First-principles data

With B3LYP-D4/C-PCM, we obtain for the second intermediate in the aqueous cleavage of the Si-O bond of Si(OH)3-OZr(OH)3 (a cluster model of a silicate of Zr) by water (helped by H3PO4) (3 further explicit waters, etchant at 1 mol/L, associative path; at this point: adduct) a distance between the central Si and the leaving O of 1.720 Å.
With B3LYP-D4/C-PCM, we obtain for the first transition state in the aqueous cleavage of the Si-O bond of Si(OSiH3)2(NH2)-OSiH3 (a cluster model of silicon oxynitride) by HF (3 further explicit waters, etchant at 1 mol/L, associative path; at this point: Si-F forms) a distance between the central Si and the leaving O of 1.616 Å, an unsigned wavenumber of the imaginary mode of 121 cm^-1, a length of the partially formed Si-F bond of 2.348 Å and a forming bond–leaving group bond angle of 80 °.
Calculations on the third intermediate in the aqueous cleavage of the Si-O bond of SiF2-O in the ring SiF2O(SiH2O)4 (a cluster model of SiO2) by acid hydrolysis with H3O⁺ (3 further explicit waters, etchant at 1 mol/L, associative path; at this point: adduct) with B3LYP-D4/C-PCM yield a distance between the central Si and the leaving O of 1.917 Å.
Calculations on the 1st intermediate of aq. Si-O cleavage by HF (Si(OSiH₃)(OH)₂-OH, cluster model for SiO₂) (3 further explicit waters, etchant at 1 mol/L, associative path; at this point: adduct) with B3LYP-D4/C-PCM yield a distance between the central Si and the leaving O of 1.690 Å, an internuclear separation R(Si–F) of the new bond of 1.745 Å and an angle between the newly formed bond and the leaving-group bond of 90 °.
With B3LYP-D4/C-PCM, we obtain for the first transition state in the aqueous cleavage of the Si-O bond of Si(OH)2F-OH by HF with H3O⁺ (3 further explicit waters, etchant at 1 mol/L, its parts already together, associative path; at this point: Si-F forms and H transfer) a distance between the central Si and the leaving O of 1.630 Å, an unsigned wavenumber of the imaginary mode of 214 cm^-1, a length of the partially formed Si-F bond of 2.240 Å and a forming bond–leaving group bond angle of 82 °.
With B3LYP-D4/C-PCM, we obtain for the second transition state in the aqueous cleavage of the Si-O bond of SiF3-OSO2OH (a cluster model of SiO2 in sulfuric acid) by H3PO4 (3 further explicit waters, etchant at 1 mol/L, associative path; at this point: Si-O forms) a distance between the central Si and the leaving O of 1.806 Å, an unsigned wavenumber of the imaginary mode of 45 cm^-1, a length of the partially formed Si-O bond of 3.091 Å and a forming bond–leaving group bond angle of 89 °.